compound  symmetry  functional  mean atomic volume [Å3/atom]
GaTlSSe  P3m1  rev-vdW-DF2  26.0